Computed values

Task: estimate the one-shot HSE06 on r²SCAN+rVV10 orbitals and geometries result for a free-standing (-111) slab of monoclinic (P21/c) Hf0.5Zr0.5O2 with 5 cation layers (layered Hf/Zr ordering, 6 adsorbed H2O per face, 44 Å² surface cell) (remark: not checked against measurements).
Answer: E − E_ref (ref.: bulk monoclinic P21/c with isolated H2O at 0 K) -186.5 meV per cation

Q: What does r²SCAN on r²SCAN+rVV10 geometries give for a free-standing (100) slab of antipolar orthorhombic (Pbca) ZrO2 with 6 cation layers (indexing cell 10.1 Å × 5.3 Å × 5.1 Å, H2O uptake of 4 per 27 Å² per side) (remark: not checked against measurements)?
A: The E − E_ref (ref.: bulk monoclinic P21/c with isolated H2O at 0 K) is -209.2 meV per cation and the bulk energy of the parent phase with respect to monoclinic P21/c bulk is 39.8 meV per cation.